{"formula": "(2×1)-reconstructed Si(100) surface with each dimer atom capped by one Cl", "case": "C atom (in C2H5; bonded to 2 H and C, and to Si of the surface) of reacted AlEt3 (split into C4H10AlCl (with Cl from the slab, with no bond to the surface) and C2H5 (on Si)), 0.85 nm⁻² coverage", "xc": "r2SCAN ΔSCF on r2SCAN+rVV10 geometries", "remark": "not checked against measurements; other products may be lower", "core-level C 1s binding-energy shift (relative to C bonded to 2 H, C and Al in gaseous AlEt3) [eV]": -0.40, "initial-state part of the C 1s shift (relative to C bonded to 2 H, C and Al in gaseous AlEt3) [eV]": 1.49, "final-state (screening) part of the C 1s shift (relative to C bonded to 2 H, C and Al in gaseous AlEt3) [eV]": -1.89}
{"formula": "layered hexagonal polymorph of GaN (kept unbuckled) with scandium on 50% of all metal sites (those of one basal plane filled before the adjacent plane is started)", "case": "variable-cell relaxation to zero stress, Ga₂₄Sc₂₄N₄₈ supercell", "xc": "DFT (PBEsol)", "remark": "the same calculation in HSE06 missed its lab check", "computed band gap (counting any defect levels) [eV]": 2.0}